With ωB97M-V//ωB97X-D3(BJ), we obtain for the gas-phase ion-pair formation e⁻ + TeHI → TeH⁺ + I⁻ + e⁻ (remark: not checked against measurements) a thermodynamic threshold energy at 0 K of 7.60 eV.

Calculations on the gas-phase dissociative electron attachment e⁻ + HfCp2(NH2)2 → HfCp2(NH2) + NH2⁻ with B2GP-PLYP-D3(BJ)//ωB97X-D3(BJ) (remark: not checked against measurements) yield a thermodynamic threshold energy at 0 K of 3.11 eV.